## InGaPSb in Pmm2
DFT (PBEsol) results
bulk modulus K: 58 GPa

## Sn2GeSiO8 in Cmmm, #65, +2.4% strain along [001], no Poisson relaxation
DFT (PBEsol) results
remark: doubtful
εs: 14.6

## NiFeO2 in C2/m, #12, -1% equibiaxial strain in (100)
revPBE results
calculated energy gap: 0.00 eV

## ordered Sn0.75Ge0.25O in P2_1, #4, under biaxial strain of -3% in the (010) plane, other dimensions fixed
HSE06@PBE results
calculated energy gap: 2.08 eV